Q: What does r2SCAN+rVV10 give for the reaction Si-H* + PH2(tBu) → Si-PH(tBu)* + H2 (PH2(tBu) = (tert-butyl)phosphine) on hydrogen-passivated Si<sub>0.5</sub>Ge<sub>0.5</sub>(100)-(2×1) surface with a single H on every dimer atom (simulation cell cross-section 1.22 nm²) (remark: one random arrangement of the alloy)?
A: The product-state length of the newly formed P–Si bond is 2.27 angstrom.